Calculated properties

Calculations on BaMg3Al2Ge2O10Cl2 (C2) (carriers: electrons) with hybrid DFT (HSE06) yield a HSE06 electron effective mass along the lightest direction of 0.38 m_e, a HSE06 electron effective mass along the heaviest direction of 0.42 m_e, an assured HSE06 electron DOS effective mass of 0.39 m_e, an electron Fermi-surface complexity factor calculated with the HSE06 hybrid functional of 1, an assured Fermi surface complexity factor for electrons from HSE06 of 1 and a HSE06 minimum direct CB1–CB2 splitting near the CBM of 1.45 eV.